According to r2SCAN, CuAlSeS [#9] has a centre of the most intense infrared absorption band of 430 cm⁻¹, an IR intensity of the most intense mode of 359 km/mol, a total intensity of the IR-active modes of 1186 km/mol and a highest LO frequency of the IR-active modes of 473 cm⁻¹. At the r2SCAN and HSE06 level, BaAlRuO6 [P312] shows a centre of the most intense infrared absorption band of 513 cm⁻¹, an IR intensity of the most intense mode of 2519 km/mol, a total intensity of the IR-active modes of 7078 km/mol and a highest LO frequency of the IR-active modes of 748 cm⁻¹. At the r2SCAN+rVV10 and r2SCAN level, MgCdSe2 [Cm] shows a centre of the most intense infrared absorption band of 283 cm⁻¹, an IR intensity of the most intense mode of 194 km/mol, a total intensity of the IR-active modes of 872 km/mol and a highest LO frequency of the IR-active modes of 320 cm⁻¹. According to r2SCAN, Ga2MoO6 [P42/mnm] has a centre of the most intense infrared absorption band of 268 cm⁻¹, an IR intensity of the most intense mode of 4477 km/mol, a total intensity of the IR-active modes of 14302 km/mol and a highest LO frequency of the IR-active modes of 786 cm⁻¹.